Calculated properties

Compound	Symmetry	System	Functional	Remark	Result
monoclinic HfO2	No. 14	Ti_i, charge +1, spin 1/2, about Ci symmetry, nucleus: O with 4 Hf at 2.14 to 2.24 Å, 4.81 Å from the atom with the most spin, mean of 2 alike	DFT-HSE06	-	¹⁷O isotropic hyperfine coupling constant -1.13 MHz; A_dip(¹⁷O) (A∥ = A_iso + 2A_dip) -0.26 MHz; ¹⁷O nuclear quadrupole coupling e²Qq/h -0.78 MHz; quadrupole asymmetry parameter 0.68; integrated spin magnetization in the atom's Voronoi volume 0.001 electrons; local p-channel spin population (PAW-sphere projection) 0.001 electrons
GaAs (F-43m) with Te on 3.12% of the As sites (6.9×10²⁰ cm⁻³)	-	periodic array of neutral dopants, at the undoped r2SCAN lattice, no spin-orbit coupling	TASK on r2SCAN geometries	the same calculation in HSE06 missed its lab check; the sampled k-points may miss some valleys	Fermi energy EF above the valence-band maximum (VBM) 2.198 eV; blue shift of the absorption edge 0.719 eV; electron optical mass 0.209 m_0; unscreened free-carrier plasma energy 2.13 eV